First-principles data

Q: What does DFT (PBEsol) give for B2 BePd in Pm-3m?
A: The near-Fermi-level density of states (DOS, window half-width ≈ 0.2 eV) is 0.402 states/eV per atom, the mean Fermi velocity ⟨vF⟩ is 5.680 10⁵ m/s, the polarization-averaged intraband plasma energy is 7.080 eV and the bulk resistivity × MFP, directional mean is 7.810 10⁻¹⁶ Ω m².

Task: estimate the revPBE result for B2 MgLi in Pm-3m.
Answer: near-Fermi-level density of states (DOS, window half-width ≈ 0.2 eV) 0.424 states/eV per atom and mean Fermi velocity ⟨vF⟩ 9.185 10⁵ m/s

Task: estimate the WC result for PbGe3 in P-4m2.
Answer: near-Fermi-level density of states (DOS, window half-width ≈ 0.2 eV) 0.114 states/eV per atom

Task: estimate the DFT-LDA result for VRu in Pm-3m (on the lattice of VFe).
Answer: near-Fermi-level density of states (DOS, window half-width ≈ 0.2 eV) 1.184 states/eV per atom and mean Fermi velocity ⟨vF⟩ 4.037 10⁵ m/s